At the r2SCAN level, AlTaNbW5 (space group No. 6) shows a mean distance from Ta to its 14 nearest neighbours of 2.952 Å and a mean distance from Nb to its 14 nearest neighbours of 2.950 Å.
According to PBEsol, PbSrHfS4 (space group No. 65) (remark: doubtful) has a mean electron effective mass of 0.23 electron masses.
At the r2SCAN level, a neutral Ni-site vacancy in La2Ni2Sn (space group No. 127) (30-atom cell, μi = μi(pure element)) shows a formation energy of 0.2 eV.
At the BEEF-vdW level, a (001) slab of Mn3Co2 (~9 Å thick ({11-21} of the parent hexagonal lattice), outermost Co replaced by Ir) (remark: doubtful) shows a density of states within about 0.2 eV of the Fermi level of 1.247 states/eV per atom, a spin polarisation near the Fermi level of 2.87 % and a largest spin moment on one atom of 3.213 μB.
According to PBEsol, SrSnS3(11-20) (space group No. 148) (13.6 Å thick) has a calculated smallest direct gap of 1.354 eV.
At the N12 level, TiV2MoO6 (space group R3) shows a calculated gap between filled and empty levels of 0.000 eV.
At the HSE06 level, EuPdP (space group P63/mmc) shows a largest spin moment on one atom of 6.621 μB.
According to AM05, La2YRh4Sb3 (space group P-4m2) has a density of states within about 0.4 eV of the Fermi level of 0.740 states/eV per atom.
At the HSE12s level, the (001) surface of ReAl12 (space group Im-3) (7.5 Å film) (remark: doubtful: it includes the strain energy of another functional's geometry) shows a surface energy of 1.3 J/m².
According to LDA, a substitutional B impurity at the C site (next to 4 Ge) in Ge6Si5C3 (space group No. 8) (1 in every 6 substituted) has a density of states within about 0.4 eV of the Fermi level of 0.100 states/eV per atom.
At the HSE06 level, a neutral Ir-site vacancy in FeIr4Al3 (space group No. 123) (32-atom cell, μi = μi(pure element)) (remark: doubtful: it includes the strain energy of another functional's geometry) shows a formation energy of 1.5 eV.
According to r2SCAN+D3(BJ)-ATM, Ag7In3(100) (space group No. 12) (7.3 Å thick) has a surface energy of 1.0 J/m².
At the PBEsol level, Ra2Sn(111) (space group No. 225) (4.9 Å thick) shows a work function of 2.2 eV.
According to r2SCAN, ZrNb2VN4(100) (space group No. 44) (5.9 Å thick) has a surface energy of 2.6 J/m².
According to r2SCAN, Hf5MoN6(10-10) (space group No. 189) (13.8 Å thick) has a work function of 3.9 eV.
According to LDA, a (010) slab of RbAg2Cl3 (roughly 8 angstroms thick, using the ordered phase's crystallographic axes, outermost silver atoms replaced by gold) has an ionization potential of 5.3 eV.
According to MS-PBEl, GaAlNAs (space group No. 17) has a density of states within about 0.4 eV of the Fermi level of 0.158 states/eV per atom.
At the HSE12s level, Ti4FePd3(110) (space group No. 123) (10.0 Å thick) shows a calculated band gap of 0.0 eV.
According to HSE06, Sb substituting for Te in Zn4S3Te (space group Amm2) (1 in 4) (remark: doubtful: a hybrid seldom loses a moment, so this one has probably kept a false state from its start) has a calculated widest gap near the Fermi level of 0.724 eV, a calculated gap between filled and empty levels of 0.000 eV, a net spin moment of the cell of 0.000 μB and a largest spin moment on one atom of 0.000 μB.
At the HSE06 level, Cu8Sb(110) (space group No. 139) (11.0 Å thick) (remark: doubtful: it includes the strain energy of another functional's geometry) shows a surface energy of 1.5 J/m².
At the PET-OMat-S (machine-learned potential) level, Sn4Ge4SeSTe6 (space group No. 6) shows a volume of 29 Å³ per atom.
According to PET-OMat-S (machine-learned potential), VPt2Pd6 (space group No. 69) has a bulk modulus of 189 GPa.
At the PBEsol level, a neutral Hf vacancy (site 2 of 2) in TiHf2NbO8 (space group P1) (36-atom cell) shows a mean outward shift of the defect site's first shell of neighbours of 0.205 Å and a largest shift of a host atom of 0.489 Å.
According to r2SCAN, V6CrOs3Ru2 (space group No. 71) has a formation energy of -0.3 eV per atom.
According to HSE06, a neutral Zr vacancy (site 2 of 3) in Zr5C3Sn2 (space group P-1) (30-atom cell, from the pure elements) (remark: doubtful: it includes the strain energy of another functional's geometry) has a formation energy of 4.9 eV.
At the PBEsol level, SnPb4Se5S (space group C2/m) shows a formation energy of -0.4 eV per atom.
According to PBEsol+DMFT, a substitutional Hf impurity at the Ti site in TiMnCoPt (space group No. 216) (1 in every 8 substituted) has a largest lasting moment of a d shell in the paramagnet of 3.712 μB and a largest instantaneous moment of a d shell of 3.837 μB.
At the PBEsol level, a neutral N interstitial in La3Ir4P4 (space group Immm) (33-atom cell) shows a density of states within about 0.4 eV of the Fermi level of 0.412 states/eV per atom.
According to LDA, a neutral Zn vacancy (site 5 of 5) in CdZn5S4Te2 (space group P3m1) (36-atom cell, from the pure elements) (remark: doubtful: it includes the strain energy of another functional's geometry) has a formation energy of 3.5 eV.
According to r2SCAN, Rh2CuAl3 (space group No. 123) has a formation energy of -0.9 eV per atom.
According to PBEsol, Nb5Si3 (space group No. 69) has a density of states within about 0.4 eV of the Fermi level of 0.425 states/eV per atom.
At the TASK level, a sheet of Re2S3Se (space group P-1) (2 layers) shows a calculated smallest direct gap of 1.364 eV.